Experimentally, unstrained TiO2 (anatase, I41/amd) has an electron mass of 1 m_e (single crystal). revPBE gives baddeleyite-type titanium dioxide ((010) in-plane biaxial strain of -0.5%) a CBM effective mass of 1.71 mₑ. MACE-MPA-0 (machine-learned potential) predicts that C2Fe3Ga2Mo3 (P-4m2, No. 115) has a bulk modulus B0 of 230 GPa. MACE-MPA-0+D3(BJ) (machine-learned potential) predicts that ordered Hf0.25Zr0.5Ti0.25O2 (Amm2, No. 38) has a mean atomic volume of 11.1 Å³/atom. DFT (PBEsol) gives TaMoGeSi3 (Amm2) (+0.75% biaxial strain in the (001) plane) an a of 4.637 Å, a length of lattice vector b of 4.641 Å, a c lattice constant of 8.028 Å, a mass density of 8.338 g cm⁻³, a mean nearest-neighbour (NN) spacing of 2.654 Å and a minimum distance from Mo to its nearest neighbors of 2.664 Å. r2SCAN meta-GGA gives CN4Nb3V2 (Amm2, No. 38) ((010) in-plane biaxial strain of +4.5%) an a of 2.916 Å, a length of lattice vector b of 2.839 Å, a c lattice constant of 26.07 Å, a mass density of 6.905 g cm⁻³, a mean nearest-neighbour (NN) spacing of 2.209 Å and a minimum distance from Nb to its nearest neighbors of 2.215 Å. PET-OMat-S (machine-learned potential) predicts that Cu4LaPd (R3m, No. 160) (at 9 GPa) has a mean atomic volume of 15.1 Å³/atom. Measurements on LiCl (Fm-3m) at ambient pressure find a melting point of 607 °C. r2SCAN meta-GGA predicts that rock-salt lithium chloride (Fm-3m, No. 225) (at 3 GPa) has an orientationally averaged effective hole mass (harmonic average) of 1.251 mₑ and a m.p. of 1330 K. MACE-MPA-0 (machine-learned potential) gives Ga2LaMn (P4/mmm, No. 123) ((001) in-plane biaxial strain of +2.4%) a mean atomic volume of 20.7 Å³/atom.